CdIn$_{2}$SiAs$_{4}$ [I$\bar{4}$2m, no. 121], point defect Ag$_{Cd}$ by r2SCAN+rVV10, against HSE06's band edges -> acceptor level above the VBM 0.38 eV, min(E$_{T}$ − E$_{V}$, E$_{C}$ − E$_{T}$) for the deepest defect level 0.38 eV
MgZn3Se4 [I-42m], Na on Mg's site by r2SCAN, against HSE06's band edges -> acceptor level above the VBM 0.53 eV, min(E$_{T}$ − E$_{V}$, E$_{C}$ − E$_{T}$) for the deepest defect level 0.53 eV
Ag2SiSe3 [Cmc21], V on Si's site by r2SCAN+rVV10, against HSE06's band edges -> acceptor level above the VBM 1.00 eV, min(E$_{T}$ − E$_{V}$, E$_{C}$ − E$_{T}$) for the deepest defect level 0.49 eV, defect luminescence band maximum 0.81 eV, classical capture barrier 0.90 eV
ordered GeTe$_{0.25}$Se$_{0.75}$ [Pmn2$_{1}$, no. 31], point defect Li$_{Ge}$ by a hydrogen-like model (on r2SCAN+rVV10's band mass) (remark: a hydrogen-like estimate) -> acceptor level above the VBM 0.00 eV, min(E$_{T}$ − E$_{V}$, E$_{C}$ − E$_{T}$) for the deepest defect level 0.00 eV
Cu2GeO3 [Cc], interstitial O by r2SCAN, against HSE06's band edges -> acceptor level above the VBM 1.08 eV, min(E$_{T}$ − E$_{V}$, E$_{C}$ − E$_{T}$) for the deepest defect level 0.47 eV
ordered Sn$_{0.2}$Ge$_{0.8}$Te$_{0.8}$Se$_{0.2}$ [R3m, no. 160], point defect Cu$_{Sn}$ by a hydrogen-like model (on r2SCAN's band mass) (remark: a hydrogen-like estimate) -> acceptor level above the VBM 0.00 eV, min(E$_{T}$ − E$_{V}$, E$_{C}$ − E$_{T}$) for the deepest defect level 0.00 eV
stannite CuZn2InS4 [I-42m], Mn on In's site by r2SCAN, against HSE06's band edges -> acceptor level above the VBM 0.86 eV, min(E$_{T}$ − E$_{V}$, E$_{C}$ − E$_{T}$) for the deepest defect level 0.86 eV, defect luminescence band maximum 1.06 eV, classical capture barrier 2.38 eV
ordered GaAs$_{0.75}$P$_{0.25}$ [P$\bar{4}$3m, no. 215], point defect Si$_{As}$ by a hydrogen-like model (on r2SCAN's band mass) (remark: a hydrogen-like estimate) -> acceptor level above the VBM 0.04 eV, min(E$_{T}$ − E$_{V}$, E$_{C}$ − E$_{T}$) for the deepest defect level 0.04 eV